DFT results

Crystal & Space group & Functional & Remark & Result \\
\hline
GeSi11 & P3m1, no. 156 & PET-MAD-S 1.6 (machine-learned potential) & - & lowest optical phonon at the zone centre (negative if imaginary) 62.16 cm⁻¹; mean lattice thermal conductivity at 300 K 75.06 W/(m K); lattice thermal conductivity across the c axis at 300 K 90.81 W/(m K); lattice thermal conductivity along the c axis at 300 K 43.56 W/(m K); mean lattice thermal conductivity at 300 K with a single isotope of each element 82.69 W/(m K) \\
LaRuNAs & P4/nmm, no. 129 & r2SCAN+SOC & doubtful: it includes the strain energy of another functional's geometry & formation energy -0.98 eV/atom \\